Computed values

Task: estimate the transition-state theory on RPBE//r2SCAN+rVV10 result for the etch step (*Si)GeH(OH)2 + HF(g) → *SiH + GeHF(OH)2(g) (HF breaking the last Ge-Si back bond) on Si(111), with one H on each top Si atom (1.15 nm² cell) (remark: r2SCAN+rVV10 missed its lab check on barriers).
Answer: log10(rate/s⁻¹) per free site, from the gas at 1 Torr and 25 °C -24.5, log10(rate/s⁻¹) per free site, from the gas at 1 Torr and 250 °C -13.0, log10(rate/s⁻¹) per free site, from the gas at 1 Torr and 600 °C -6.7, log10 of the rate constant (s⁻¹) from the adsorbed state at 25 °C -17.6 and log10 of the rate constant (s⁻¹) from the adsorbed state at 250 °C -4.6

Task: estimate the transition-state theory on rev-vdW-DF2//r2SCAN+rVV10 result for the etch step (*O)2SiF2 + COF2(g) → (*O)SiF3 + *OCOF (COF2 breaking the Si-O back bond) on low-quartz SiO2 (0001) surface capped with F at 9.7 atoms per nm² (in-plane cell area of 1.44 nm²) (remark: r2SCAN+rVV10 missed its lab check on barriers).
Answer: log10(r/s⁻¹) for barrier crossing per vacant site from the gas at 1 Torr and 25 °C -35.1, log10(r/s⁻¹) for barrier crossing per vacant site from the gas at 1 Torr and 250 °C -20.0, log10(r/s⁻¹) for barrier crossing per vacant site from the gas at 1 Torr and 600 °C -11.7, log10 of the rate constant in s⁻¹ for reaction from the adsorbed state at 25 °C -27.3 and log10 of the rate constant in s⁻¹ for reaction from the adsorbed state at 250 °C -11.1